Computed values

In3GaS6 (R3), neutral In interstitial, 30 atoms per supercell by PBEsol (remark: doubtful) => net spin moment of the cell 0.025 μB, largest spin moment on one atom 0.002 μB
GaBP2 (P3m1) by PBEsol => lowest optical phonon at the zone centre (negative if imaginary) 113.9 cm⁻¹
PdNi (R-3m), Cd substituting for Pd, 5.56% Cd by PBE => lattice constant a 2.697 Å, lattice constant c 25.64 Å, mean distance from the doped site to its 12 nearest neighbours 2.747 Å, change in volume per atom 0.822 %
TiW5 (Cmmm), (010) surface, 6.7 Å film by PBEsol => work function 5.04 eV
Ti2Mo2CN (I-4m2), neutral N vacancy, 30-atom cell by r2SCAN => density of states within about 0.4 eV of the Fermi level 0.665 states/eV per atom
VAsBr (P3m1) by HSEsol => calculated band gap 0.00 eV
(100) In3PAs2 surface (Imm2), t_film = 8.5 Å by PBE => electron affinity 3.89 eV
Si7C (P-43m), neutral Si-on-C antisite defect, 32-atom supercell, Si-rich conditions by SCAN (remark: doubtful: it includes the strain energy of another functional's geometry) => formation energy -0.35 eV
(0001) AgMg3 surface (P63/mmc), t_film = 7.3 Å by PBEsol => surface energy 0.80 J/m²
In2SeS (R3m), Cl incorporated on the Se sublattice, site fraction 1/7 by PBE+D3(BJ) => calculated widest gap near the Fermi level 0.505 eV, calculated gap between filled and empty levels 0.000 eV
SnSi4Ge5 (R3m), neutral Si vacancy (site 1 of 4), 30-atom supercell, elemental reference states by PET-OMat-S (machine-learned potential) => formation energy 2.48 eV
Pb4TeS3 (Pm-3m) by MACE-MPA-0 (machine-learned potential) => volume 29.6 Å³ per atom
Hf3ZrS5Se3 (Pm), neutral S vacancy (site 2 of 5), 24-atom supercell, elemental reference states by PW91 (remark: doubtful: it includes the strain energy of another functional's geometry) => formation energy 3.83 eV
Ba2NbZrO6 (P4/mmm), Ag incorporated on the Ba sublattice, site fraction 1/8 by PBEsol => lattice constant a 4.125 Å, lattice constant c 8.246 Å, mean distance from the doped site to its 12 nearest neighbours 2.981 Å, change in volume per atom -0.906 %
Bi7AsSe4 (P3m1), neutral Se vacancy (site 1 of 4), 36-atom supercell, elemental reference states by PBE => formation energy 0.47 eV
GaAl2N3 (P3m1), neutral N vacancy (next to 1 Al and 3 Ga), 24 atoms per supercell by PBE (remark: doubtful) => net spin moment of the cell 0.112 μB, largest spin moment on one atom 0.015 μB
Si5C2Ge3 (Imm2) by LDA (remark: doubtful: it includes the strain energy of another functional's geometry) => formation energy 0.22 eV per atom
diamond (C), (111) surface, 12.3 Å layer with hydrogen surface passivation by PBEsol => ionization potential 3.55 eV
delta-WN (P-6m2), (11-20) surface, 4.3 Å film by PBE => density of states within about 0.2 eV of the Fermi level 0.660 states/eV per atom
NiFe (C2/m) by PBE => net magnetic moment 1.61 μB per atom [experimental value: Fe0.5Ni0.5 (alloy, Fm-3m): saturation moment per atom = 1.56 μB (single crystal, 300 K, disordered, volume magnetization)]
(10-10) dhcp Pd surface, t_film = 9.5 Å by rSCAN => work function 5.25 eV [experimental value: Pd (Fm-3m): work function = 5.22 eV (polycrystal, photoelectric effect)]
AlIn2GaAs3P (Cm) by r2SCAN => mean distance from As to its 4 nearest neighbours 2.543 Å, mean distance from P to its 4 nearest neighbours 2.485 Å
orthorhombic PtSi (Pnma), (100) surface, 8.4 Å film by PBEsol => surface energy 1.77 J/m²
(001) rock-salt RbCl surface (Fm-3m), t_film = 19.6 Å by PBE0@PBE => calculated smallest direct gap 6.840 eV [experimental value: bulk RbCl (NaCl type, Fm-3m): band gap = 8.2 eV]